- unsupported 6-cation-layer (100) slab cleaved from ferroelectric o-ZrO₂ (Pca21), polar axis c, 1×2 cell, bare, doped with 1 Al for Zr and 1 interstitial H per 51 Å² cell, dopants in the middle layers: r²SCAN+rVV10 (remark: not checked against measurements; the doped film is only metastable) solution energy (corundum and H₂O consumed, monoclinic ZrO₂ formed) 0.535 eV per Al, absolute value of the change in the vacuum potential jump on dopant incorporation 0.07 eV